First-principles data

a-InGaZnO4 (cooling rate 3 K/ps), O atom (bonded to 3 Ga; 3.21 Å from the defect) at an O vacancy holding one H (charge +1; as H on metal; the missing O was bonded to 2 In and 1 Zn; nearest metals Zn at 2.1 Å, In at 2.1 Å, In at 2.1 Å, Ga at 3.0 Å and Zn at 3.5 Å) by r2SCAN (remark: not checked against measurements; a learned potential made the glass; without the cell's charged background, about 0.2 eV higher per unit of positive charge; with the core hole its sign may differ) => initial-state contribution to the O 1s binding energy shift from the average over O atoms in the defect-free film 1.25 eV, O 1s BE shift (initial state only, same atom, defective minus pristine) 0.26 eV